pristine (101) facet of anatase TiO2, surface Ti atom (bonded to 5 O, and to O of the adsorbate; 0.7 Å below the adsorbate-free surface's top heavy atom) beside intact adsorbed EtCOOH, surface concentration Γ = 0.86 nm⁻² by r2SCAN ΔSCF on r2SCAN+rVV10 geometries (remark: less sure for a transition metal in a compound) => XPS chemical shift of Ti 2p3/2 from the substrate component 0.13 eV, Ti 2p3/2 CLS in the initial-state approximation, relative to the substrate peak -0.05 eV, Ti 2p3/2 final-state shift vs. the substrate line 0.18 eV
clean (100)-oriented TiN surface, surface Ti atom (bonded to 5 N, and to W of the adsorbate; level with the adsorbate-free surface's top heavy atom) beside the adsorbed product of the step W(CO)6 → W(CO)5* + CO*, surface concentration Γ = 0.86 nm⁻² by r2SCAN ΔSCF on r2SCAN+rVV10 geometries (remark: its lab check passed, but had no case like this; the program warned about the relaxation's electronic state; the product may have lower forms) => XPS chemical shift of Ti 2p3/2 from the substrate component 0.29 eV, Ti 2p3/2 CLS in the initial-state approximation, relative to the substrate peak 0.36 eV, Ti 2p3/2 final-state shift vs. the substrate line -0.07 eV
clean C54-TiSi2(001) slab, surface Ti atom (bonded to 8 Si, and to Cl of the adsorbate; level with the adsorbate-free surface's top heavy atom; one of 3 alike) beside reacted SiMeCl3 (split into CH3Cl2Si (on Si and Ti) and Cl (on Ti)), surface concentration Γ = 0.64 nm⁻² by PBEsol ΔSCF on r2SCAN+rVV10 geometries (remark: its lab check passed, but had no case like this; the thin slab distorts; the surface is metastable, as it has a lower form; other products may be lower) => XPS chemical shift of Ti 2p3/2 from the substrate component 0.54 eV